First-principles data

When the (10-10) facet of ScRuIn [P-62m] (t<sub>film</sub> = 17.5 Å) is calculated with LDA, the vacuum work function is 4.2 eV.